Calculations on aqueous-phase rupture of the Si–O linkage by the OH⁻ ion in a silylated oxide or low-permittivity film modeled as the cluster Si(C$_{2}$H$_{5}$)(CH$_{3}$)$_{2}$-OSiH$_{3}$ (3 additional explicit H₂O, etchant at 1 mol L⁻¹, associative reaction path) with ωB97M-V/C-PCM//B3LYP-D4 (remark: this method missed its lab check; the change with temperature is unreliable) yield a log₁₀(k$_{TST}$/s⁻¹) per bond (80 °C, [etchant] = 1 M) of 1.1. Calculations on an O atom (of a hydroxyl; neighbours Zn at 1.94 Å (which has 4 O), Zn at 1.97 Å (4 O), Zn at 2.40 Å (4 O); H at 1.014 Å; 1.01 Å from the defect) at interstitial H (charge +1; as a hydroxyl; nearest metals Zn at 2.3 Å, Zn at 2.4 Å, Zn at 2.5 Å, Zn at 2.6 Å and Zn at 3.1 Å) in amorphous indium-zinc oxide (1:5 In:Zn) with LAK with a full core hole on r2SCAN geometries (remark: such values missed their lab check; a learned potential made the glass) yield a ΔE$_{onset}$ (O K-edge XAS, relative to the same atom without the defect) of 1.31 eV and an O K-edge NEXAFS centroid shift referenced to the same atom without the defect of 0.92 eV. With r2SCAN+rVV10, we obtain for the reaction N-H* + [Cu(iPr-amd)]2 → N-Cu2(iPr-amd)* + HiPr-amd (first ligand exchange; iPr-amd = N,N'-diisopropylacetamidinato) on β-Si3N4(0001) with 6.0 NH2 and 6.0 NH per nm² (1.50 nm² cell) (remark: crowded by its periodic images) a ΔZPE‡ relative to the adsorbed pre-reaction complex of -0.13 eV and a zero-point energy of the transition state relative to that of the isolated reactants of -0.13 eV. Calculations on an O atom (neighbours In at 2.06 Å (which has 6 O), In at 2.06 Å (7 O), In at 2.08 Å (6 O)) in amorphous indium-gallium oxide (2:1 In:Ga) (defect-free, melt-quenched sample 7, broadened by 1 eV, energy scale aligned to the experimental peak of ZnO) with r2SCAN with half a core hole (remark: not checked against measurements; a learned potential made the glass) yield an O K-edge XANES peak height (absolute cross section, peak 1 of 5) of 0.90 Mb, a X-ray absorption cross-section σ at the 2nd of 5 O K-edge peaks of 0.75 Mb, a peak absorption cross section σ$_{peak}$ at the oxygen K edge (3rd peak out of 5) of 0.78 Mb, a maximum cross-section of the 4th of 5 peaks in the O K-edge absorption spectrum of 0.82 Mb and a maximum cross-section of the 5th of 5 peaks in the O K-edge absorption spectrum of 0.41 Mb. Calculations on Se at a substitutional site adjacent to the F interstitial (Se$_\text{Si}$–F$_\text{i}$) in Si (charge 0, spin 1/2, about Cs symmetry, nucleus: F with 1 Si at 1.62 Å, part of the defect, 3.13 Å from the atom with the most spin) with PBEsol on HSE06 geometries (remark: probably depends on the cell's size; sensitive to the k-mesh; in a test radical the isotropic part was over 25% off the all-electron value) yield an isotropic ¹⁹F hyperfine coupling constant of 20.7 MHz and an axial component b of the fluorine-19 hyperfine interaction (A∥ = a$_{iso}$ + 2b) of 4.91 MHz. With PBEsol, we obtain for perovskite CaTiO3 with 2 K for Ca and 2 Nb for Ti in 8 formula units (one quasi-random cell, stress-free, space group Cc, pseudocubic axes a ≤ b ≤ c) (remark: not checked against measurements; the perovskite cell's tilts and polarity may come from its cation order) a max. cell-angle deviation from 90° of 0.1 deg. Calculations on the AbC BcA-stacked ZrSSe/SnSe$_{2}$ heterobilayer with ZrSSe on top, ordered Se-Zr-S from the bottom (site order bottom to top, uppercase = anion, coherently strained layers) with LDA (remark: not checked against measurements) yield a VBM relative to the vacuum level above of -5.796 eV and an E$_{CBM}$ w.r.t. the vacuum above the top surface of -5.398 eV. With transition-state theory on RPBE//r2SCAN+rVV10, we obtain for the reaction O-H* + ZnCl2 → O-ZnCl* + HCl (first ligand exchange) on hydroxylated monoclinic HfO2(-111), with 2.3 terminal OH and 2.3 bridging OH per nm² (1.31 nm² cell) (remark: r2SCAN+rVV10 missed its lab check on barriers) a common logarithm of the rate coefficient in s⁻¹ for reaction from the adsorbed state at T = 100 °C of -13.8, a common logarithm of the rate coefficient in s⁻¹ for reaction from the adsorbed state at T = 200 °C of -7.9, a common logarithm of the rate coefficient in s⁻¹ for reaction from the adsorbed state at T = 300 °C of -4.2 and a common logarithm of the rate coefficient in s⁻¹ for reaction from the adsorbed state at T = 400 °C of -1.5. With PBEsol on HSE06 geometries, we obtain for F on O's site next to Ga on Hf's site in HfZrO4 in Pc (polar orthorhombic phase, Hf and Zr in alternate (001) planes, charge -1, spin 1/2, on the O site with 2 Hf and 1 Zr at a mean 2.11 Å, about C1 symmetry, nucleus: F with 1 Hf at 2.07 Å and 1 Zr at 2.20 Å, part of the defect, 2.54 Å from the atom with the most spin) (remark: this charge is never the stable one) an atomic spin population (Voronoi partitioning) of 0.035 electrons. Calculations on Sc single atom on defective free-standing 1H-WSe$_{2}$ monolayer with a seven-atom vacancy (1 W + its 6 Se neighbours) (at the lowest-energy site) with r2SCAN+rVV10 yield a vertical distance from the sheet midplane of 0.00 angstrom, a Sc Bader charge of 1.57 e, an atomic moment of scandium by Hirshfeld analysis of 0.07 μB, a M$_{tot}$ of 1 μB and a minimum Sc–W distance of 3.01 angstrom. Calculations on an O atom (bonded to 1 Ga and 2 Zn; 2.60 Å from the defect) at interstitial H (charge -1; as H on metal; nearest metals Zn at 1.7 Å, Ga at 1.8 Å, Zn at 2.6 Å, Ga at 2.7 Å and Zn at 2.7 Å) in amorphous Ga-Zn oxide (Ga:Zn = 1:1) with HSE06 on r2SCAN geometries (remark: such values missed their lab check; a learned potential made the glass; usually not the lowest form at this charge; the sign means little, as η is near 1) yield a ¹⁷O quadrupole coupling constant (C_Q) of -3.59 MHz. Calculations on the etch step (*O)3Si(OSi(CH3)3) + HCl(g) → (*O)3SiCl + Si(CH3)3(OH)(g) (HCl replacing OSi(CH3)3) on a-SiO$_{2}$ with 2.1 OSiMe3/nm² and 2.1 OH/nm² (Si site with initial Si-O bond lengths of 1.59, 1.61, 1.65 and 1.65 Å, cleavage of the 1.59 Å bond, 1.45 nm² surface cell) with r2SCAN+rVV10 (remark: one patch of a glass that a learned potential made; one site of one small amorphous model) yield a change in outward dipole moment per cell after the reaction step and removal of any gaseous product, relative to the surface before the step of -0.12 e Å.